DFT results

SnGeSi2S8 (Imm2) / GGA-PBEsol / volume 19.4 Å³ per atom